DFT results

[r2SCAN+rVV10] clean Si(001)-2×1, band of the rock of SiH3 bonded to Si (mixed with the antisymmetric Si-C stretch of C bonded to four Si; rock of SiH2 bonded to C and Si; the higher in wavenumber of 2 such; one mode per cell) at the reacting site after the step Si2H6(g) → Si2H5* + H* (at the two atoms of one dimer (bare Si and bare C)), 2.4 nm² cell (remark: not checked against measurements; this method's intensities are noisy on Si and Ge, and weak ones by twofold or more; the product may have lower forms; less sure, as it couples to atoms that were held): infrared intensity (per cell, field normal to the surface) = 0.1 km/mol
[r2SCAN+rVV10] La impurity replacing Hf at the 180° DW on (110) in the polar o-phase (Pca2_1) of Hf0.5Zr0.5O2, with the tetragonal pattern reversed and the polar layers in register, cations ordered in planes that alternate along c, charge -1, defect at (0, 0, 0) of the non-polar parent's cell, one defect per 74 Å² of wall (remark: not checked against measurements; the wall slides freely from some places; the wall is held partway through a step, so it depends on the defects' spacing; uncorrected for its images' field, which can attract the wall): binding energy to the wall (positive if they attract) = 0.140 eV